Simulation summary

| crystal | symmetry | system | functional | result |
|---|---|---|---|---|
| Cs$_{5}$CuSbAs | R3m | - | r2SCAN+D3(BJ)-ATM | static k value 14 |
| FePtNi | I4mm | ε$_{biax}$ = +1.6% in the (110) plane | PBEsol | net spin moment 1.2 μB/atom |